crystal	case	theory	remark	ΔV (electrostatic potential averaged over atomic sites, top layer − bottom layer) [mV]
Ab Bc-stacked BN bilayer at 0° twist	under a normal load of 1 GPa, stacking sequence read from the bottom, uppercase = anion	rev-vdW-DF2 with spin-orbit coupling	not checked against measurements	160.0